compound; symmetry; theory; result
Y3Zr2N4; P-3m1; r2SCAN+rVV10; "σ_abs/V for a small spherical nanoparticle in water at λ = 400–700 nm 38 μm²/μm³; σ_abs/V for a small spherical nanoparticle in water at λ = 700–1350 nm 6.4 μm²/μm³"
monoclinic Ga2S3; C2/m; r2SCAN+rVV10; elastic modulus c46 -1.3 GPa
Rb4PoSe; P4/mmm; r2SCAN+rVV10; energy spacing of the two uppermost valence bands 0.00 eV
tetragonal FMnPSr; P4/nmm; r²SCAN; ab-plane effective electron mass 1.9 m₀
hexagonal AsCl4GaHg3S; P63mc; r2SCAN+rVV10; cell volume per atom 26.9 Å³/atom
tetragonal BaCaF4; I41/amd; r²SCAN; energy spacing of the two uppermost valence bands 0.00 eV
Sc5Ir4Pt; P4/mmm; r²SCAN; "hyperbolic bandwidth 0.00 eV; mean imaginary part of the interband dielectric function from 800 to 2500 nm 47"
monoclinic Au2Ca8In; C2/m; r²SCAN; "hyperbolic bandwidth 0.00 eV; mean imaginary part of the interband dielectric function from 800 to 2500 nm 40"
monoclinic CeK2Se6U2; C2/m; HSE; theoretical minimum direct energy gap 0.45 eV
monoclinic AuI5Np; C2/c; r2SCAN+rVV10; "Au 5d orbital occupancy per atom 9.7; occupied Au 5d band center relative to the valence band maximum -3.12 eV; Np 6d orbital occupancy per atom 2.4; Np 5f orbital occupancy per atom 4.0; occupied Np 5f band center relative to the valence band maximum -1.03 eV; I 5p orbital occupancy per atom 5.1"
cubic F6MnRb2Zn; Fm-3m; r2SCAN+U; "Rb 4p orbital occupancy per atom 6.0; occupied Rb 4p band center relative to the valence band maximum -9.40 eV; Zn 3d orbital occupancy per atom 10; occupied Zn 3d band center relative to the valence band maximum -4.75 eV; Mn 3d orbital occupancy per atom 5.1; occupied Mn 3d band center relative to the valence band maximum -1.96 eV"
monoclinic Ag5AuMg4; C2/m; r²SCAN; "orbital-resolved DOS at E_F for Ag 4d (eV⁻¹ per Ag atom) 0.029; orbital-resolved DOS at E_F for Au 5d (eV⁻¹ per Au atom) 0.048"